Q: What does r2SCAN+rVV10 give for BaZn$_{3}$O$_{4}$ (space group I$\bar{4}$2m, No. 121)?
A: The modulus of elasticity in shear is 32 GPa and the E is 86 GPa.

Q: What does DFT (r2SCAN) give for MgBe$_{2}$Al$_{2}$N$_{4}$ (space group P$\bar{3}$m1, No. 164)?
A: The modulus of elasticity in shear is 143 GPa and the E is 345 GPa.

Q: What does r2SCAN+U give for CaNdNiTaO6 (space group Pc)?
A: The modulus of elasticity in shear is 78 GPa and the E is 202 GPa.

Task: estimate the r2SCAN+rVV10 result for LiBeP (space group P4/nmm).
Answer: modulus of elasticity in shear 47 GPa and E 114 GPa

Task: estimate the DFT (r2SCAN) result for AcAlN$_{2}$ (space group P2$_{1}$/c, No. 14).
Answer: modulus of elasticity in shear 43 GPa and E 113 GPa

Task: estimate the r2SCAN+rVV10 result for trirutile Fe$_{2}$TeO$_{6}$.
Answer: modulus of elasticity in shear 98 GPa and E 253 GPa

Q: What does DFT (r2SCAN) give for Ti$_{9}$C$_{6}$Sb$_{2}$ (space group C2/m, No. 12)?
A: The modulus of elasticity in shear is 98 GPa and the E is 243 GPa.

Q: What does DFT (r2SCAN) give for Mn$_{2}$GaCrS$_{4}$ (space group P$\bar{3}$m1, No. 164)?
A: The modulus of elasticity in shear is 25 GPa and the E is 64 GPa.

Q: What does DFT (r2SCAN) give for InGaTe$_{3}$ (space group Cm, No. 8)?
A: The modulus of elasticity in shear is 14 GPa and the E is 35 GPa.

Task: estimate the DFT (r2SCAN) result for Zr$_{12}$Sn$_{2}$TcSiO$_{32}$ (space group C2, No. 5).
Answer: modulus of elasticity in shear 51 GPa and E 141 GPa

Q: What does r2SCAN+U give for Ti3WO9 (space group C2)?
A: The modulus of elasticity in shear is 89 GPa and the E is 227 GPa.

Q: What does r2SCAN+D4 give for NbTeI (space group C2/m)?
A: The modulus of elasticity in shear is 15 GPa and the E is 37 GPa.

Task: estimate the DFT (r2SCAN) result for MgSc$_{2}$Ga$_{2}$O$_{7}$ (space group Pm, No. 6).
Answer: modulus of elasticity in shear 80 GPa and E 208 GPa

Task: estimate the DFT (r2SCAN) result for rutile TiO$_{2}$.
Answer: modulus of elasticity in shear 121 GPa and E 309 GPa
Experiment gives it a shear modulus of 112.4 GPa (rutile, 298 K, isotropic average) and a Young's modulus of 283 GPa (rutile, ceramic).

Q: What does DFT (r2SCAN) give for InSiO3 (space group C2/c)?
A: The modulus of elasticity in shear is 46 GPa and the E is 122 GPa.

Q: What does DFT (r2SCAN) give for Ce$_{2}$Y$_{2}$UO$_{10}$ (space group R$\bar{3}$m, No. 166)?
A: The modulus of elasticity in shear is 80 GPa and the E is 209 GPa.